DFT results

Formula	Space group	System	Functional	Ionization potential (IP) [eV]
PdSbTe	P213	(001) surface, 6.6 Å film	GGA-PBE	4.66